Calculated properties

[r²SCAN+rVV10] PdCu6 in R-3m, V_Pd[0] center, 28-site supercell: electronic DOS in a window of about ±0.4 eV centered on the Fermi energy = 0.293 states/eV per atom
[PBEsol] CoPtNi3Al3 in Pm, neutral Al-on-Ni antisite (site 2 of 3), 24-atom cell: electronic DOS in a window of about ±0.4 eV centered on the Fermi energy = 0.543 states/eV per atom
[r²SCAN+rVV10] TiIrGe in Pnma: electronic DOS in a window of about ±0.4 eV centered on the Fermi energy = 0.640 states/eV per atom
[rMS-RPBEl] BaY3Ru in P6_3/mmc: electronic DOS in a window of about ±0.4 eV centered on the Fermi energy = 0.973 states/eV per atom
[PBEsol] YRuGa3 in Pm-3m, Ge substituting for Ga (14-fold site), 1 in 18: electronic DOS in a window of about ±0.4 eV centered on the Fermi energy = 0.394 states/eV per atom
[r2SCAN] CoPt2Ni in Cm: electronic DOS in a window of about ±0.4 eV centered on the Fermi energy = 0.893 states/eV per atom, DOS spin polarization near EF = -61.82 %, largest local magnetic moment (spin contribution) = 2.213 Bohr magnetons
[HSE06] Hf3ZrC3N in Cm, O_N center (next to 3 Hf and 3 Zr), site fraction 1/6: electronic DOS in a window of about ±0.4 eV centered on the Fermi energy = 0.145 states/eV per atom
[r²SCAN+SOC] Hf4MoWSi4 in P4/m: electronic DOS in a window of about ±0.4 eV centered on the Fermi energy = 0.303 states/eV per atom, alloy formation enthalpy from the P4/mbm parent compounds Hf2WSi2 and Hf2MoSi2 = 0.291 meV atom⁻¹
[r2SCAN] La2Pd4AuSb3 in C222, Cd_Sb center (4-fold site), site fraction 1/9: electronic DOS in a window of about ±0.4 eV centered on the Fermi energy = 0.472 states/eV per atom
[r2SCAN] RuCuCo2Al4 in I4/mmm, V_Ru[0] center, 32-site supercell: electronic DOS in a window of about ±0.4 eV centered on the Fermi energy = 0.370 states/eV per atom
[PBEsol] Ti7CuAl6 in P2/m, V_Al[0] center (site 3 of 3), 28-site supercell: electronic DOS in a window of about ±0.4 eV centered on the Fermi energy = 0.977 states/eV per atom
[MGGAC] Bi3AsSe2 in C2/c: electronic DOS in a window of about ±0.4 eV centered on the Fermi energy = 0.541 states/eV per atom